With r2SCAN+rVV10, we obtain for cubic YB6(110) on top of rock-salt MgO(100) a shortest interfacial contact distance of 1.61 Å and an interfacial dipole of 3.84 eV.